{"formula": "a-SiO2 with an OH site density of 4.1 sites/nm²", "case": "reaction Mo(CO)6 → Mo(CO)5* + CO at a full inhibitor layer of butyl(dimethylamino)dimethylsilane (bound by SiMe2(nBu)(NMe2) + H* → SiC6H15* + C2H7N; 2.1 per nm²), at a gas pressure of 10 Pa, in a 1.45 nm² simulation cell", "xc": "transition-state theory on rev-vdW-DF2//r2SCAN+rVV10", "remark": "not checked against measurements; one patch of a glass that a learned potential made; the slab has a lower form; with estimated vibrations", "lg(r_net / s⁻¹) per site, competing pathways excluded, T = 150 °C": -17.8, "lg(r_net / s⁻¹) per site, competing pathways excluded, T = 250 °C": -14.5, "lg(r_net / s⁻¹) per site, competing pathways excluded, T = 350 °C": -12.2}
{"formula": "polar Pca2₁ HfO2 containing Be on 9.38% of cation sites together with compensating O-site vacancies on 4.69% of O sites", "case": "unstressed, one Hf29Be3O61 special quasi-random structure, single-domain, long axis labelled 1, positive 3 along the polarization relative to the fluorite parent phase", "xc": "r²SCAN", "remark": "not checked against measurements; the polar phase is strongly distorted; a more distorted form of the stress-free polar phase is lower", "piezoelectric tensor element e33 [C m⁻²]": -0.74, "piezoelectric tensor element e31 [C m⁻²]": -1.01, "piezoelectric tensor element e32 [C m⁻²]": -0.97, "piezoelectric tensor element e15 [C m⁻²]": -0.06, "piezoelectric tensor element e24 [C m⁻²]": 0.54}
{"formula": "gas-phase dissociative ionization e⁻ + WF5(NEtMe) → WF5 + NEtMe⁺ (rearranged) + 2 e⁻", "xc": "PBE0-D3(BJ)//ωB97X-D3(BJ)", "remark": "not checked against measurements", "thermochemical reaction threshold ΔE(0 K) [eV]": 8.31}
{"formula": "gaseous Hf(EtCp)", "case": "name: (ethylcyclopentadienyl)hafnium", "xc": "ωB97M-V//ωB97X-D3(BJ)", "remark": "not checked against measurements; a ground state's spin is unsure; spin-contaminated", "AIE [eV]": 5.83}
{"formula": "perovskite SrTiO3 with 1 Bi for Sr and 1 Li for Sr in 4 formula units", "case": "lowest arrangement found, stress-free, space group Pm", "xc": "r2SCAN+rVV10", "remark": "not checked against measurements", "effective coordination number (ECN) of lithium": 4.2, "largest deviation of Li from its ideal lattice site [Å]": 0.78, "average length of the bonds to bismuth [Å]": 2.395, "minimum Bi bond distance d_min [Å]": 2.246, "effective coordination number (ECN) of bismuth": 6.5, "largest deviation of Bi from its ideal lattice site [Å]": 0.52}
{"formula": "Al2O3 (amorphous, 7.2 surface OH per nm²)", "case": "surface O atom (bonded to H and Al, and to B of the adsorbate; 0.2 Å below the adsorbate-free surface's top heavy atom) beside intact adsorbed BF3, surface coverage 0.90 nm⁻²", "xc": "HSE06 ΔSCF on r2SCAN+rVV10 geometries", "remark": "its lab check passed, but had no case like this; one small patch, and a learned potential made the glass; the surface is metastable, as it has a lower form; a bond of the surface opens", "O 1s core ionization energy (relative to the vacuum level of the surface with no adsorbate, calibrated using one experimental peak) [eV]": 539.03, "ΔBE(O 1s) vs. the substrate peak [eV]": 3.03}
{"formula": "bixbyite In2O3", "case": "native oxygen interstitial (O_i), charge state +1, C1 symmetry", "xc": "PBEsol at r2SCAN's lattice", "bond length r(O–O) in the defect center [Å]": 1.376}
{"formula": "reaction 2 Mo(s) + B2H6(g) → 2 MoB(s) + 3 H2(g)", "xc": "rev-vdW-DF2", "remark": "not checked against measurements", "electronic energy of reaction [eV]": -2.15, "free energy change of the reaction at 200 °C, 1 bar of each gas [eV]": -3.48, "free energy change of the reaction at 300 °C, 1 bar of each gas [eV]": -3.68, "free energy change of the reaction at 400 °C, 1 bar of each gas [eV]": -3.89}